Computed values

Pd3PtTi4 in Pmmm; r2SCAN; μ_0M_s 0.26 T; spin polarisation at the Fermi level 21 %
F3K3O4Ti in Cmcm; r²SCAN shifted to the HSE06 gap; n∞ 1.59; ε_inf 2.52; n at 589 nm 1.61; zero-frequency electronic birefringence Δn(0) 0.169; double refraction for 589 nm light 0.188; Abbe's number 41
Sr2YCu2GaO7 in Ima2; r2SCAN; electric field gradient (EFG) Vzz at strontium nuclei -3.18 ×10²¹ V/m²; electric field gradient asymmetry η at the strontium nucleus 0.55; Sr quadrupolar coupling constant CQ (absolute value) 23.5 MHz; frequency of the uppermost Sr NQR line 3.82 MHz; electric field gradient (EFG) Vzz at yttrium nuclei -2.70 ×10²¹ V/m²; electric field gradient asymmetry η at the yttrium nucleus 0.16
Rb4AuBr3 in Cmmm; r²SCAN+rVV10; valence-band separation Ev1 − Ev2 0.85 eV
Cu2NiO5Si in C2/m; r²SCAN+U; bulk-to-shear modulus ratio 2.65; longitudinal wave speed cL 6.40 km s⁻¹; transverse wave speed cT 3.21 km s⁻¹; average sound velocity 3.60 km s⁻¹; T_Debye 478 K; κ_min 1.4 W/(m K)
AsFFeNaO4 in C2/c; r²SCAN+U; energy above hull (E_hull) 0.0 meV per atom; calculated density 4.05 g/cc
Pt5V4W in P4/mmm; r2SCAN (remark: metallic, and in good metals electrons carry most of the heat); bulk-to-shear modulus ratio 1.62; longitudinal wave speed cL 5.09 km s⁻¹; transverse wave speed cT 2.96 km s⁻¹; average sound velocity 3.28 km s⁻¹; T_Debye 401 K; κ_min 1.0 W/(m K)
Ca2CdCl6 in C2/m; r²SCAN+rVV10; average electron effective mass 0.55 m0